Simulation summary

## BaAuZnGa2 in I-4m2, (100) surface, 4.6 Å film
N12 results
work function Φ: 2.93 eV

## lanthanum nickel germanide (LaNiGe3) in I4mm
DFT-HSE06 results
remark: doubtful: it includes the strain energy of another functional's geometry
formation energy: -0.67 eV atom⁻¹

## YSc4 intermetallic in I4/m, (110) slab, 10.4 Å thick
TM results
near-Fermi-level density of states (DOS, window half-width ≈ 0.2 eV): 2.070 states/eV per atom

## calcium orthostannate in Pbam, substitutional hydrogen impurity at the oxygen site (H_O) (5-fold site), substituted fraction x = 1/32
rev-vdW-DF2 results
remark: doubtful: it includes the strain energy of another functional's geometry
substitutional energy: 5.33 eV